We ran GGA-PBEsol on monoclinic Ru₇Sn₃ [C2/m] and found that its volume is 15.3 Å³/atom.